formula  space group  case  method  remark  result  measured
wurtzite AlP  -  -0.75% biaxial strain in the (0001) plane  LDA  -  minimum optical phonon frequency ω_min at the Γ point (imaginary modes negative) 98.23 1/cm; one-third of the trace of the high-frequency dielectric tensor 8.416; static refractive index n(0) averaged over directions 2.901; optical anisotropy Δn (ne − no) 0.074  unstrained AlP (zinc-blende, F-43m): electronic permittivity = 7.5; unstrained AlP (zincblende, F-43m): refractive index = 3 (at 500 nm)
Ta2MnPt9  P4/mmm  -  SevenNet-l3i5 (machine-learned potential)  -  minimum optical phonon frequency ω_min at the Γ point (imaginary modes negative) 41.55 1/cm  -
Mn4Co3Ni  P4/mmm  -  LDA  -  minimum optical phonon frequency ω_min at the Γ point (imaginary modes negative) 113.6 1/cm  -
Mg4Zr4CuPd7  Cm  -  SevenNet-0 (machine-learned potential)  -  minimum optical phonon frequency ω_min at the Γ point (imaginary modes negative) 52.98 1/cm  -
FrRbNaSb  P-3m1  -  PET-MAD-S 1.6+D3(BJ) (machine-learned potential)  -  minimum optical phonon frequency ω_min at the Γ point (imaginary modes negative) 32.35 1/cm  -
BaTiSe3  P3m1  +4.5% shear strain between [0001] and [11-20]  PBEsol  -  minimum optical phonon frequency ω_min at the Γ point (imaginary modes negative) 76.59 1/cm  -
Hf2WSi2Ge  Cmmm  -  PBEsol  doubtful: it relaxed to a cell whose proportions differ from the given one's by over 8%  minimum optical phonon frequency ω_min at the Γ point (imaginary modes negative) 44.40 1/cm  -
MnCo2Pt5  Cmmm  -  SevenNet-0 (machine-learned potential)  -  minimum optical phonon frequency ω_min at the Γ point (imaginary modes negative) 37.51 1/cm  -
LuGa3C3  Cc  -  SevenNet-l3i5 (machine-learned potential)  -  minimum optical phonon frequency ω_min at the Γ point (imaginary modes negative) 78.19 1/cm  -
Ba2AgMg4Al3  P-4m2  -  HSEsol  -  minimum optical phonon frequency ω_min at the Γ point (imaginary modes negative) -52.92 1/cm  -
Fe2Co7Ni3  Cm  -  SevenNet-0 (machine-learned potential)  -  minimum optical phonon frequency ω_min at the Γ point (imaginary modes negative) 91.79 1/cm  -
V3C  Pnma  -  PBEsol  -  minimum optical phonon frequency ω_min at the Γ point (imaginary modes negative) 145.2 1/cm  -
Sc4GaC2Bi  P-6m2  -  PBEsol  -  minimum optical phonon frequency ω_min at the Γ point (imaginary modes negative) 51.07 1/cm  -
Na3CrF6  P-31c  -  PBEsol  -  minimum optical phonon frequency ω_min at the Γ point (imaginary modes negative) 64.80 1/cm  -
MnCo4MgAl2  Pmmm  -  PBEsol  -  minimum optical phonon frequency ω_min at the Γ point (imaginary modes negative) 115.5 1/cm  -
AlMnSb2O8  Cmmm  -  PET-OMat-S (machine-learned potential)  -  minimum optical phonon frequency ω_min at the Γ point (imaginary modes negative) 103.0 1/cm  -
V2WGe2  P4/mbm  -  PET-OMat-S (machine-learned potential)  -  minimum optical phonon frequency ω_min at the Γ point (imaginary modes negative) -63.70 1/cm  -
Mg3La3Pt2Ni  P-62m  -  PET-OMat-S (machine-learned potential)  -  minimum optical phonon frequency ω_min at the Γ point (imaginary modes negative) 66.60 1/cm  -
CaZn2O3  Immm  -  SevenNet-0 (machine-learned potential)  -  minimum optical phonon frequency ω_min at the Γ point (imaginary modes negative) -111.9 1/cm  -
TiSn3S7Se  R3m  -  PET-MAD-S 1.6 (machine-learned potential)  -  minimum optical phonon frequency ω_min at the Γ point (imaginary modes negative) 58.31 1/cm  -
YLu2Ag3  P4/mmm  -  SevenNet-l3i5 (machine-learned potential)  -  minimum optical phonon frequency ω_min at the Γ point (imaginary modes negative) 50.19 1/cm  -
NiPd2Co  I4/mmm  -  LDA  -  minimum optical phonon frequency ω_min at the Γ point (imaginary modes negative) 147.1 1/cm  -
La2CuIrAs2O2  P-4m2  -  MACE-MPA-0 (machine-learned potential)  -  minimum optical phonon frequency ω_min at the Γ point (imaginary modes negative) 29.84 1/cm  -
Sr2Bi2Se7  Imma  -  SevenNet-0 (machine-learned potential)  -  minimum optical phonon frequency ω_min at the Γ point (imaginary modes negative) -115.3 1/cm  -
MnPt4Zn  P4/mmm  -  PET-OMat-S (machine-learned potential)  not the ground state  minimum optical phonon frequency ω_min at the Γ point (imaginary modes negative) 50.24 1/cm  -
Co2O3  Ia-3  -  r2SCAN  -  minimum optical phonon frequency ω_min at the Γ point (imaginary modes negative) 211.7 1/cm  -
ordered NaCdP0.5Sb0.5  R3m  -  r2SCAN  -  minimum optical phonon frequency ω_min at the Γ point (imaginary modes negative) 57.55 1/cm  -
Ti5AgIn4  P4/mmm  -  PET-OMat-S (machine-learned potential)  -  minimum optical phonon frequency ω_min at the Γ point (imaginary modes negative) 48.53 1/cm  -
SrCuMn2F8  Cmmm  -  MACE-MPA-0 (machine-learned potential)  -  minimum optical phonon frequency ω_min at the Γ point (imaginary modes negative) 53.38 1/cm  -
Cu3Ag  Pmmn  -  MACE-MPA-0 (machine-learned potential)  -  minimum optical phonon frequency ω_min at the Γ point (imaginary modes negative) 77.42 1/cm  -
Mo3Al  Fm-3m  -  PET-OMat-S (machine-learned potential)  -  minimum optical phonon frequency ω_min at the Γ point (imaginary modes negative) 161.8 1/cm  -
Cs2CaClI3  Immm  -  PBEsol  -  minimum optical phonon frequency ω_min at the Γ point (imaginary modes negative) 14.88 1/cm  -